SrNbF7 [P21/m] by r2SCAN => enthalpy of formation -3.73 eV/atom
BeOsGe [I4mm] by r2SCAN => enthalpy of formation -0.21 eV/atom
ordered NaSn0.5Ge0.5Br3 [R3] by LDA => enthalpy of formation -1.27 eV/atom
Na2SrSnS4 [I-42m] by PBEsol => enthalpy of formation -1.18 eV/atom
HfVCN [P-6m2] by BLYP (remark: doubtful: it includes the strain energy of another functional's geometry) => enthalpy of formation -0.86 eV/atom
YTeO [Cmce] by r2SCAN => enthalpy of formation -2.47 eV/atom
Nb2ReZn [P4/mmm] by MS0 => enthalpy of formation -0.11 eV/atom
Al2GaSb3 [R3] by HSE06 => enthalpy of formation -0.27 eV/atom
KLiBeTe2 [P3m1] by r2SCAN => enthalpy of formation -0.86 eV/atom
Ca3HfZr2Sb6 [Cm] by PBEsol => enthalpy of formation -0.76 eV/atom
InGa3Al3N7 [R3m] by r2SCAN => enthalpy of formation -0.92 eV/atom
Cd4SSe2Te [P4/mmm] by HSE06 (remark: doubtful: it includes the strain energy of another functional's geometry) => enthalpy of formation -0.53 eV/atom
RuCuAl2 [Cm] by HSE06 (remark: doubtful: it includes the strain energy of another functional's geometry) => enthalpy of formation -0.58 eV/atom
SnAgIn [P4/nmm] by optB88-vdW (remark: doubtful: it includes the strain energy of another functional's geometry) => enthalpy of formation 0.10 eV/atom
Pb3ZnSnTe5 [R3m] by PBEsol => enthalpy of formation -0.29 eV/atom
ordered Hg0.25Zn0.5Cd0.25Te [Pm] by optB88-vdW (remark: doubtful: it includes the strain energy of another functional's geometry) => enthalpy of formation -0.33 eV/atom